When Cu$_{3}$NiPt(010) [Imm2] (3.5 Å slab) is calculated with DFT-HSE06, the magnetic moment is 0.23 μB per atom.
We ran DFT-r2SCAN on a (001) film of FeNi2 (about 9 Å thick, with Pt for the outermost Fe) and found that its magnetic moment is 1.16 μB per atom.
When Sn$_{2}$Cu$_{2}$Pr(100) [P4/nmm] (6.6 Å slab) is calculated with DFT-PBEsol, the magnetic moment is 0.46 μB per atom.
When a (010)-oriented film of Fe$_{2}$Ti$_{4}$As$_{3}$ (~11 Å thick ({10-10} of the parent hexagonal lattice), outermost Ti replaced by Nb) is calculated with optPBE-vdW, the magnetic moment is 0.38 μB per atom.
When GaRuMnNb [F-43m] is calculated with DFT-r2SCAN, the magnetic moment is 0.25 μB per atom.
We ran DFT-HSE06 on GaZnMn$_{2}$(110) [Fm-3m] (4.1 Å slab) and found that its magnetic moment is 2.14 μB per atom.
When the (001) surface of NiNbO4 [C2/m] (12.2 Å film) is calculated with optPBE-vdW, the magnetic moment is 0.10 μB per atom.
We ran DFT (LDA) on UAs$_{2}$ [Pnma] and found that its magnetic moment is 0.64 μB per atom.
We ran DFT-PBEsol on the (001) surface of FeCo6Ni2 [Immm] (10.5 Å film) and found that its magnetic moment is 1.55 μB per atom.
When NiFe$_{2}$Mn(11-20) [P3m1] (4.9 Å slab) is calculated with HSE12s, the magnetic moment is 3.00 μB per atom.
We ran HISS on Ni$_{6}$Fe(10-11) [R-3] (8.2 Å slab) and found that its magnetic moment is 1.20 μB per atom.
When a nanosheet of Mn$_{2}$TiS$_{6}$ [C2/m] (layer number N = 1) is calculated with DFT-HSE06, the magnetic moment is 0.67 μB per atom.
We ran HISS on the (110) surface of Co3Al [Fm-3m] (5.9 Å film) (remark: doubtful: the cells may be in different spin or electronic states, so their differences needn't come from the stated change) and found that its magnetic moment is 1.31 μB per atom.
When Co$_{3}$Fe$_{2}$Mn [Cmmm] is calculated with DFT-r2SCAN, the magnetic moment is 2.33 μB per atom.
When WCo5 [P-62m] is calculated with DFT-r2SCAN, the magnetic moment is 1.06 μB per atom.
We ran DFT-r2SCAN on Fe$_{2}$VSc(110) [P4/mmm] (4.1 Å slab) (remark: doubtful) and found that its magnetic moment is 0.38 μB per atom.